Task: estimate the r2SCAN meta-GGA result for tetragonal Zr2WIn (space group #123).
Answer: nearest neighbours (Zr–W) 2.90 Å and nearest neighbours (Zr–In) 3.08 Å

Task: estimate the r2SCAN+rVV10 result for hexagonal CsCdBr3 (space group #194).
Answer: mean electron mass 0.35 electron masses

Task: estimate the r2SCAN shifted to the HSE06 gap result for hexagonal Ca3InN3 (space group #176).
Answer: refractive index at long wavelengths 2.51, electronic permittivity 6.32, refractive index at 589 nm 2.97, birefringence at long wavelengths 0.360, birefringence at 589 nm 0.599 and onset of direct absorption at 1 per μm 1.94 eV

Q: What does r2SCAN meta-GGA give for tetragonal Ir3Ge (space group #140)?
A: The energy of formation is -0.10 eV per atom.

Task: estimate the r2SCAN meta-GGA result for tetragonal Mg2Au2Sn (space group #127).
Answer: plasma frequency 6.84 eV, rms Fermi velocity 11.3 ×10⁵ m/s, resistivity times mean free path 12.4 ×10⁻¹⁶ Ω m², lowest plasma frequency 6.63 eV, highest plasma frequency 7.23 eV and resistivity times mean free path along best axis 11.3 ×10⁻¹⁶ Ω m²

Q: What does r2SCAN meta-GGA give for monoclinic RhSbTe (space group #14)?
A: The permittivity at 633 nm (ε1) is 22 and the permittivity at 633 nm (ε2) is 24.

Q: What does r2SCAN meta-GGA give for hexagonal Ti2CP (space group #194)?
A: The absorption of a small sphere in water (400 to 700 nm) is 11 μm²/μm³ and the absorption of a small sphere in water (700 to 1350 nm) is 6.4 μm²/μm³.

Task: estimate the r2SCAN+U result for RaCr(PO4)2 (space group C2/m).
Answer: energy of formation -2.66 eV per atom